First-principles data

[r²SCAN on HSE06 geometries] monoclinic HfO2 [P21/c], Ca on Hf's site next to Ti on Hf's site, charge -1, spin 1/2, about C1 symmetry, nucleus: Hf with 7 O at 2.02 to 2.28 Å, 2.15 Å from the atom with the most spin (remark: this charge is never the stable one): net spin on the atom (in its Voronoi cell) = -0.002 electrons
[r²SCAN on HSE06 geometries] 4H-SiC, Mg_Si–P_C, 4H polytype, charge +2, spin 3/2, on the quasi-cubic site of C and the quasi-cubic site of Si, about C3v symmetry, nucleus: Si with 4 C at 1.85 to 1.93 Å, 1.89 Å from the atom with the most spin, mean of 3 alike: net spin on the atom (in its Voronoi cell) = 0.010 electrons
[PBEsol on HSE06 geometries] HfZrO4 [Pc], Al_Zr–Al_Zr, polar orthorhombic phase, Hf and Zr in alternate (001) planes, charge -1, spin 1/2, about C1 symmetry, nucleus: Hf with 7 O at 2.06 to 2.33 Å, 3.48 Å from the atom with the most spin (remark: this charge is never the stable one): net spin on the atom (in its Voronoi cell) = 0.000 electrons